## In2SnTe4S [P1]
PET-OMAD-S (machine-learned potential) results
heat of formation: -0.19 eV per atom

## PtAl3Mo4 [Cmm2]
PBEsol results
heat of formation: -0.22 eV per atom

## BiBa2Cs2Sb [P-4m2]
r²SCAN+D3(BJ)-ATM results
heat of formation: -0.81 eV per atom

## InMgSrK [F-43m]
r²SCAN+rVV10 results
remark: doubtful: it includes the strain energy of another functional's geometry
heat of formation: -0.03 eV per atom

## MgNi3Ag2 [P-3m1]
HSE06 results
heat of formation: 0.17 eV per atom

## ZrK2O3 [Cmmm]
MACE-MPA-0 (machine-learned potential) results
heat of formation: -2.37 eV per atom

## SnSi3CGe3 [Amm2]
HSE06 results
heat of formation: 0.48 eV per atom

## AlAgTa [Imma]
r2SCAN results
heat of formation: -0.01 eV per atom